DFT results

## rock-salt LaSb in Fm-3m, -2% biaxial strain in the (001) plane
DFT (LDA) results
remark: doubtful
D(E) averaged from about 0.2 eV below to about 0.2 eV above EF: 0.173 states/eV per atom